Crystal & Symmetry & Case & Functional & Remark & ΔE$_{f}$ [eV per atom] \\
\hline
BaSrOI$_{2}$ & #46 & - & MACE-MPA-0 (machine-learned potential) & - & -2.32 \\
Pd6Si2Ge & P-6 & - & DFT (PBE) & doubtful: it includes the strain energy of another functional's geometry & -0.63 \\
Na$_{2}$ZnSiO$_{4}$ & #7 & - & revPBE+D3 & doubtful: it includes the strain energy of another functional's geometry & -2.12 \\
Cu$_{3}$Ni & #221 & - & DFT (PBEsol) & - & 0.01 \\
Sn3S2Te3Se & - & sheet & PBE+D3 & doubtful: it includes the strain energy of another functional's geometry & -0.15 \\
TaNb$_{5}$N$_{6}$ & #155 & - & revPBE & doubtful: it includes the strain energy of another functional's geometry & -1.01 \\
ordered Sb$_{2}$Se$_{1.5}$Te$_{1.5}$ & #6 & 2D form, 1 ML & DFT-LDA & doubtful: it includes the strain energy of another functional's geometry & -0.07 \\
WHfO4 & Pmmm & - & DFT (PBE) & - & -2.62 \\
ZnSc$_{2}$O$_{4}$ & #160 & - & MACE-MPA-0 (machine-learned potential) & - & -3.03 \\
KLiBiNbO6 & R3, No. 146 & - & MACE-MPA-0 (machine-learned potential) & - & -1.89 \\
TaRuN & #129 & - & DFT (PBE) & - & -0.57 \\
MoSSe & #164 & - & PBE+D3(BJ) & - & -0.83 \\